DFT results

Task: estimate the DFT (r2SCAN) result for Au₂Cu₄Ni in I4/mmm.
Answer: mean Bader basin volume (Ni) 11.2 Å³, mean Bader basin volume (Cu) 12.1 Å³ and mean Bader basin volume (Au) 19.7 Å³

Q: What does r2SCAN+rVV10 give for VK₂CsSe₄ in I-42m?
A: The mean Bader basin volume (Cs) is 41.9 Å³, the mean Bader basin volume (K) is 23.5 Å³, the mean Bader basin volume (V) is 11.0 Å³ and the mean Bader basin volume (Se) is 45.7 Å³.

Task: estimate the r2SCAN+rVV10 result for K₄Rb₃O₂I₃ in Immm.
Answer: mean Bader basin volume (Rb) 27.8 Å³, mean Bader basin volume (K) 23.2 Å³, mean Bader basin volume (O) 21.2 Å³ and mean Bader basin volume (I) 61.3 Å³

Task: estimate the DFT (r2SCAN) result for Zr8Fe3Cu in C222.
Answer: mean Bader basin volume (Zr) 18.8 Å³, mean Bader basin volume (Fe) 19.8 Å³ and mean Bader basin volume (Cu) 19.0 Å³